DFT results

One He atom in non-crystalline GeSe (at the migration bottleneck of one glass model, centred 2.15 Å from the nearest atom before gas insertion, tightest contact 2.60 Å from guest He to host Se) was studied in rev-vdW-DF2 on r²SCAN+rVV10 geometries (remark: not checked against measurements; a learned potential made the glass), where its permeation energy barrier ΔE$_{perm}$ (top of the easiest pathway through the glass, with the free gas as zero) equals 0.66 eV and its overall diffusion barrier along the optimal minimum-energy path (MEP) through the glass, referenced to the lowest-energy site equals 0.68 eV.

Within DD-PBE0 on HSE06 geometries, Ag on Si's site in beta-Si3N4 [P63/m] (charge -1, spin 1, about Cs symmetry, nucleus: N with 2 Si at 1.69 Å and 1 Ag at 2.03 Å, 2.03 Å from the atom with the most spin) is found to have a ¹⁴N isotropic hyperfine coupling constant of 24.0 MHz, a ¹⁴N dipolar HFCC A$_{dip}$ (A∥ = A$_{iso}$ + 2A_dip) of 7.33 MHz, a ¹⁴N quadrupole coupling constant e²qQ/h of -2.61 MHz and an atomic spin population (Voronoi partitioning) of 0.359 electrons.

A C atom (bonded to H, O and 2 C) of intact adsorbed AlMe2(OiPr) on clean (0001) surface of α-quartz SiO$_{2}$, reconstructed into siloxane bridges (adsorbed at a surface density of 0.70 × 10¹⁴ per cm²) was studied in HSE06 ΔSCF on r²SCAN+rVV10 geometries (remark: not checked against measurements), where its C 1s core-level shift (CLS) referenced to the C atom with H, O and 2 C neighbors in gas-phase Al(CH3)2(OiPr) equals 0.38 eV.

Cu randomly substituted for W in wolfram [Im$\bar{3}$m] (defect-to-lattice-site ratio 12.0:100) was studied in r²SCAN on PBEsol geometries, where its approx. W share of PDOS(E$_{F}$) equals 91 % and its approx. Cu share of PDOS(E$_{F}$) equals 9 %.

The O atom (of those within 4 Å) whose 1s level changes most at an O vacancy holding one H (charge -1; with two electrons trapped on metals) in a-InGaO (In:Ga = 2:1) was studied in LAK ΔSCF on r²SCAN geometries (remark: not checked against measurements; a learned potential made the glass; without the cell's charged background, about 0.2 eV higher per unit of positive charge; most sites may ionize in a larger cell; some sites aren't minima in HSE06; some sites include a lasting rearrangement of the glass; most sites are probably less stable than at charge +1), where its mean O 1s binding-energy shift of the 5 sites coordinated by 1 In and 2 Ga, referenced to the mean for O in the defect-free film equals 0.02 eV.

Interstitial W in Al8SbAs7 [F-43m] (an ordered alloy) was studied in DD-RSH-CAM (remark: a lower state may be missing; a further charge may be stable; this method missed its lab check), where its maximum stable charge state, q$_{max}$ equals 2 e and its minimum stable charge state equals 0.00 e.

Within rev-vdW-DF2, CH3 adsorbed on Al-terminated RuAl(100) precovered with 1.9 PF3 per nm² (1.07 nm² cell) (remark: this method missed its lab check on clean surfaces) is found to have an energy of adsorption (negative = exothermic) of -2.19 eV and an adsorption energy difference from the bare surface (positive if weaker) of 0.16 eV.

Within r²SCAN+rVV10, the reaction Si-OH + HBr → Si-Br + H2O of one molecule with one Si-OH bond in non-crystalline SiO$_{2}$ with 1 mol of OH per 6 mol of Si (simulation cell Si$_{36}$O$_{75}$H$_{6}$) (at one typical 1.61 Å bond of the attacked SiO4 unit, leaving O attached to 1 H and 1 Si, its other bond at 125° to this one) (remark: the glass is a bond-switching model; rough, as the saddle's unstable mode wasn't resolved; a higher saddle may lie on the way) is found to have a ΔE$_{ZPE}$ at the TS (vs. free gas + empty glass) of 0.14 eV.